First-principles data

Al<sub>2</sub>NiRu in P4/mmm, #123, applied [100]–[001] shear of +3% | GGA-PBE | lowest optical phonon frequency at Γ (imaginary shown as negative): 156.5 1/cm
ZnMg<sub>3</sub>O<sub>4</sub> in R-3m, #166 | SevenNet-l3i5 (machine-learned potential) | average volume per atom: 9.8 A^3/atom
zinc silicon nitride in R3m, #160, -3% equibiaxial strain in (0001), other strain components zero | HSE06@PBE | calculated bandgap energy: 2.32 eV
CuInNi in I4mm, #107, at 3 GPa | GGA-PBEsol | average volume per atom: 13.6 A^3/atom